Calculated properties

formula  space group  case  functional  remark  result
GaAl7N8  Cm  Zr on Al's site, an ordered alloy, on the 4b site with 4 N neighbours at a mean 1.89 Å  DFT (r2SCAN)  this charge state isn't settled  distance from the Zr atom to its nearest neighbour, N (charge 0) 2.05 Å; displacement of the Zr atom from the lattice site (charge 0) 0.23 Å
Al7BN8  Cm  Zr replacing Al, chemically ordered alloy, 4b site, 4 N neighbors, mean bond length 1.90 Å  hybrid DFT (HSE06)  -  distance from the Zr atom to its nearest neighbour, N (charge +1) 2.00 Å; displacement of the Zr atom from the lattice site (charge +1) 0.10 Å; distance from the Zr atom to its nearest neighbour, N (charge 0) 2.05 Å; displacement of the Zr atom from the lattice site (charge 0) 0.13 Å; distance from the Zr atom to its nearest neighbour, N (charge -1) 2.08 Å; displacement of the Zr atom from the lattice site (charge -1) 0.16 Å
ordered Sc0.125Al0.875N  Cm  Zr replacing Sc, alloy with ordered site occupancies  DFT (r2SCAN)  this charge state isn't settled  distance from the Zr atom to its nearest neighbour, N (charge 0) 2.03 Å; displacement of the Zr atom from the lattice site (charge 0) 0.15 Å
wurtzite InN  P63mc  Zr replacing In  DD-RSH-CAM  -  distance from the Zr atom to its nearest neighbour, N (charge +1) 2.07 Å; displacement of the Zr atom from the lattice site (charge +1) 0.02 Å
β-Si3N4  -  Zr replacing Si  DFT (r2SCAN)  -  distance from the Zr atom to its nearest neighbour, N (charge 0) 2.00 Å; displacement of the Zr atom from the lattice site (charge 0) 0.16 Å; distance from the Zr atom to its nearest neighbour, N (charge -1) 2.02 Å; displacement of the Zr atom from the lattice site (charge -1) 0.32 Å; distance from the Zr atom to its nearest neighbour, N (charge -2) 2.02 Å; displacement of the Zr atom from the lattice site (charge -2) 0.34 Å